DFT results

* Cu2MgSiSe3S (Cm), magnesium-site vacancy (V_Mg): r²SCAN with HSE06 band edges transition level above valence band (0/-1) 0.00 eV, transition level below conduction band (0/-1) 2.22 eV, transition level above valence band (-1/-2) 0.42 eV, transition level below conduction band (-1/-2) 1.80 eV